{"formula": "In0.625Al0.375P/In0.5Ga0.5As0.6875P0.3125 on In0.625Al0.375P(001)", "xc": "HSE06+SOC", "ΔE_v (In0.625Al0.375P relative to In0.5Ga0.5As0.6875P0.3125) [eV]": -0.599, "theoretical band gap E_g of In0.5Ga0.5As0.6875P0.3125 [eV]": 1.07}
{"formula": "Ge/ZnSe0.9375Te0.0625 on GaAs(110)", "xc": "HSE06+SOC", "ΔE_v (Ge relative to ZnSe0.9375Te0.0625) [eV]": 1.39, "theoretical band gap E_g of Ge [eV]": 0.711, "theoretical band gap E_g of ZnSe0.9375Te0.0625 [eV]": 2.19}
{"formula": "ZnO–Cd0.125Zn0.875O heterointerface, pseudomorphic on ZnO(0001)", "xc": "HSE06+SOC", "remark": "this method failed a lab check: barrier for holes", "ΔE_v (ZnO relative to Cd0.125Zn0.875O) [eV]": -0.0532}
{"formula": "K0.5Ag0.5TaO3–Sr0.5Pb0.5TiO3 heterointerface, pseudomorphic on SrTiO3(001)", "xc": "a dielectric-dependent hybrid+SOC", "ΔE_v (K0.5Ag0.5TaO3 relative to Sr0.5Pb0.5TiO3) [eV]": -0.852, "theoretical band gap E_g of K0.5Ag0.5TaO3 [eV]": 3.50, "theoretical band gap E_g of Sr0.5Pb0.5TiO3 [eV]": 2.54}
{"formula": "Sr0.5Ca0.5Hf0.25Sn0.75O3–LaScO3 heterointerface, pseudomorphic on BaSn0.5Ge0.5O3(001)", "xc": "a dielectric-dependent hybrid+SOC", "ΔE_v (Sr0.5Ca0.5Hf0.25Sn0.75O3 relative to LaScO3) [eV]": -0.697, "theoretical band gap E_g of Sr0.5Ca0.5Hf0.25Sn0.75O3 [eV]": 5.42, "theoretical band gap E_g of LaScO3 [eV]": 6.18}
{"formula": "LaScO3–PbHfO3 heterointerface, pseudomorphic on LaScO3(001)", "xc": "a dielectric-dependent hybrid+SOC", "ΔE_v (LaScO3 relative to PbHfO3) [eV]": -0.816, "theoretical band gap E_g of LaScO3 [eV]": 6.17, "theoretical band gap E_g of PbHfO3 [eV]": 3.45}
{"formula": "ZnO–Cd0.1875Zn0.8125O heterointerface, pseudomorphic on In0.3125Ga0.6875N(10−10)", "xc": "HSE06+SOC", "remark": "this method failed a lab check: barrier for holes", "ΔE_v (ZnO relative to Cd0.1875Zn0.8125O) [eV]": -0.0450}
{"formula": "Ca0.5Pb0.5Zr0.75Sn0.25O3/Ba0.5Sr0.5HfO3 on SrHf0.75Ti0.25O3(001)", "xc": "a dielectric-dependent hybrid+SOC", "ΔE_v (Ca0.5Pb0.5Zr0.75Sn0.25O3 relative to Ba0.5Sr0.5HfO3) [eV]": 1.39, "theoretical band gap E_g of Ca0.5Pb0.5Zr0.75Sn0.25O3 [eV]": 4.42, "theoretical band gap E_g of Ba0.5Sr0.5HfO3 [eV]": 6.00}
{"formula": "In0.875Al0.125As–ZnTe heterointerface, pseudomorphic on ZnTe(110)", "xc": "HSE06+SOC", "ΔE_v (In0.875Al0.125As relative to ZnTe) [eV]": 0.0893, "theoretical band gap E_g of In0.875Al0.125As [eV]": 0.455, "theoretical band gap E_g of ZnTe [eV]": 1.99}
{"formula": "Ba0.5Pb0.5SnO3/SrHf0.75Sn0.25O3 on Ba0.5Pb0.5SnO3(001)", "xc": "a dielectric-dependent hybrid+SOC", "ΔE_v (Ba0.5Pb0.5SnO3 relative to SrHf0.75Sn0.25O3) [eV]": 0.432, "theoretical band gap E_g of Ba0.5Pb0.5SnO3 [eV]": 3.03, "theoretical band gap E_g of SrHf0.75Sn0.25O3 [eV]": 6.57}
{"formula": "Ge–Hg0.125Cd0.3125Mg0.5625S heterointerface, pseudomorphic on Ge(110)", "xc": "HSE06+SOC", "ΔE_v (Ge relative to Hg0.125Cd0.3125Mg0.5625S) [eV]": 2.37, "theoretical band gap E_g of Ge [eV]": 0.716, "theoretical band gap E_g of Hg0.125Cd0.3125Mg0.5625S [eV]": 2.88}
{"formula": "β-Al1.5In0.25Ga0.25O3–β-Al0.75Ga1.25O3 heterointerface, pseudomorphic on β-Al1.5In0.25Ga0.25O3(−201)", "xc": "a dielectric-dependent hybrid+SOC", "remark": "this method failed a lab check: barrier for holes", "ΔE_v (β-Al1.5In0.25Ga0.25O3 relative to β-Al0.75Ga1.25O3) [eV]": -0.0125}